At the DFT (r2SCAN) level, Y4InSe3 (R-3m) shows a formation energy of -1.6 eV/atom. At the DFT (r2SCAN) level, orthorhombic Sc4CP2 (Pbam) shows a formation energy of -1.2 eV/atom.